[transition-state theory on rev-vdW-DF2//r²SCAN+rVV10] clean Si(001)-(2×1), reaction Si2H6(g) → Si2H5* + H* (dissociative adsorption) at the two atoms of one dimer (bare Si and bare Si), surface supercell of 2.36 nm² (remark: r2SCAN+rVV10 missed its lab check on barriers): log k (base 10, s⁻¹) referenced to the adsorbed state, T = 800 °C = 10.5, log k (base 10, s⁻¹) referenced to the adsorbed state, T = 1000 °C = 10.7
[transition-state theory on HSE06-D3(BJ)//r²SCAN+rVV10] otherwise H-passivated Si(001)-2×1 surface with rebonded SB steps, reaction AsH3(g) → AsH2* + H* (dissociative adsorption) at two neighbouring rebonded atoms at a step's foot (bare Ge and bare Ge), surface supercell of 4.73 nm² (remark: r2SCAN+rVV10 missed its lab check on barriers): log k (base 10, s⁻¹) referenced to the adsorbed state, T = 400 °C = 11.5, log k (base 10, s⁻¹) referenced to the adsorbed state, T = 600 °C = 11.6, log k (base 10, s⁻¹) referenced to the adsorbed state, T = 800 °C = 11.7, log k (base 10, s⁻¹) referenced to the adsorbed state, T = 1000 °C = 11.7
[transition-state theory on HSE06-D3(BJ)//r²SCAN+rVV10 with a ωB97M-V cluster correction] α-cristobalite SiO₂(101) slab terminated by 4.9 single Si–OH groups per nm² of surface, etch step (*O)2TiF2 + HF(g) + H2O(g) → (*O)TiF3 + *OH + H2O(g) (HF breaking the Ti-O back bond, with H2O as the proton's relay; once the site has reacted with 1 HF; Ti in place of the reacting Si atom; the site also has a dative bond to *OH), in-plane cell area of 1.63 nm² (remark: r2SCAN+rVV10 missed its lab check on barriers; the products lie above the transition state): decadic logarithm of the barrier-crossing rate constant in s⁻¹ from the adsorbed state at 25 °C = 2.8, decadic logarithm of the barrier-crossing rate constant in s⁻¹ from the adsorbed state at 250 °C = 7.6, decadic logarithm of the barrier-crossing rate constant in s⁻¹ from the adsorbed state at 600 °C = 10.2
[transition-state theory on r²SCAN+rVV10] β-Si₃N₄(0001) substrate with reactive-site densities of 6.0 NH₂/nm² and 6.0 NH/nm², reaction N-H* + MgCp2 → N-Mg(C5H5)* + CpH (first ligand exchange), surface supercell of 1.50 nm² (remark: this method missed its lab check on barriers; a higher saddle may lie on the way): log k (base 10, s⁻¹) referenced to the adsorbed state, T = 100 °C = -4.2, log k (base 10, s⁻¹) referenced to the adsorbed state, T = 200 °C = -0.7, log k (base 10, s⁻¹) referenced to the adsorbed state, T = 300 °C = 1.6, log k (base 10, s⁻¹) referenced to the adsorbed state, T = 400 °C = 3.3